First-principles data

Q: What does optB88-vdW give for Sr2SeI2 in P-3m1?
A: The bulk modulus B is 19 GPa.

Q: What does HSEsol give for ZnCdTe2 in P3m1?
A: The calculated direct gap Eg,dir is 0.243 eV.

Task: estimate the AM05 result for L12 PtNi3 in Pm-3m (biaxially strained by -1% in the (110) plane).
Answer: DOS near EF (about ±0.2 eV) 1.698 states/eV per atom, average electron speed at the Fermi level 2.480 10⁵ m/s, near-EF spin polarization -60.84 % and largest atomic spin magnetic moment 0.645 μ_B

Task: estimate the hybrid DFT (HSE06) result for carborundum in P-6m2 (at 1 GPa).
Answer: calculated direct gap Eg,dir 2.750 eV
In the lab, SiC (3C, F-43m) at ambient pressure shows a smallest direct gap of 6.0 eV (298 K).

Q: What does hybrid DFT (HSE06) give for IrSnS in P21/c?
A: The calculated energy gap is 1.10 eV.

Q: What does BEEF-vdW give for ordered YTe0.5S0.5 in P63/mmc?
A: The softest optical mode frequency at q = 0 (negative if unstable) is 74.16 cm-1.

Task: estimate the hybrid DFT (HSE06) result for CaIrRhO6 in P312.
Answer: DOS near EF (about ±0.2 eV) 0.216 states/eV per atom, near-EF spin polarization -100 % and largest atomic spin magnetic moment 1.193 μ_B

Task: estimate the WC result for MgZn5Te6 in P-31m (remark: doubtful: it includes the strain energy of another functional's geometry).
Answer: alloy formation enthalpy from the P63/mmc parent compounds MgTe and ZnTe 16.73 meV atom⁻¹

Q: What does DFT (r2SCAN) give for Na2BaSnBr6 in R3?
A: The softest optical mode frequency at q = 0 (negative if unstable) is 43.18 cm-1, the average electronic part of the relative permittivity is 3.343, the orientationally averaged refractive index in the long-wavelength limit is 1.829 and the birefringence (ne − no) is -0.018.

Task: estimate the PET-OMAD-S (machine-learned potential) result for AgCuHgSnTe4 in I-4 (at 8 GPa) (remark: without LO-TO splitting).
Answer: highest phonon wavenumber at q = 0 (without LO–TO splitting) 241 cm-1

Q: What does LDA (VWN) give for ordered Ti0.5Zr0.5GeSi in F222?
A: The calculated energy gap is 0.00 eV.

Task: estimate the DFT-PBEsol result for GaAlNSb in P3m1.
Answer: volume per atom 17.2 Å3/atom

Q: What does vdW-DF-C09 give for Zr3Ge in Pm-3m?
A: The DOS near EF (about ±0.2 eV) is 1.161 states/eV per atom and the average electron speed at the Fermi level is 3.507 10⁵ m/s.

Q: What does SevenNet-l3i5 (machine-learned potential) give for CoInO4 in P21/c (remark: without LO-TO splitting)?
A: The highest phonon wavenumber at q = 0 (without LO–TO splitting) is 613 cm-1.

Task: estimate the DFT (r2SCAN) result for PbCd3S4 in Cm.
Answer: calculated direct gap Eg,dir 2.283 eV

Task: estimate the DFT-PBEsol result for Mg2VO3 in C2/m.
Answer: volume per atom 9.3 Å3/atom